| formula | system | method | remark | ΔE‡ (from the adsorbed state) [eV] | relative energy of the transition state (zero = separated reactants) [eV] | reverse barrier from the adsorbed products [eV] | energetic span δE, max(Ej − Ei) with state j after state i, desorption included [eV] |
|---|---|---|---|---|---|---|---|
| α-cristobalite SiO₂(101) surface with a single-silanol density of 4.9 nm⁻² | reaction O-Sb(OEt)2* + H → O-Sb(OEt)(OCHMe)* + H2 (hydrogen abstraction by a radical; following O-H* + Sb(OEt)3 → O-Sb(OEt)2* + EtOH; the grafted Sb is bonded to one O of the surface), periodic surface cell, 1.63 nm² | rev-vdW-DF2//r2SCAN+rVV10 | not checked against measurements | -0.04 | -0.12 | 0.51 | 0.06 |